Computed values

Formula; Symmetry; Case; Theory; Result
Pb4Sb6S13; P1, no. 1; under 1 GPa; r²SCAN+rVV10; "maximum distance from Sb to its first-shell neighbors 3.367 Å; ΔV/V0 -2.651 %"
Ca5Pb4Al intermetallic; P4/mmm, no. 123; -; PET-OMAD-S (machine-learned potential); cell volume per atom 28.1 Å³/atom